formula & symmetry & method & ε(0) \\
\hline
Hg2WTe2O8 & P-1 & HSE06 & 11.2 \\
cubic BH$_{10}$Li$_4$N$_3$ & I2$_1$3, No. 199 & r2SCAN & 5.7 \\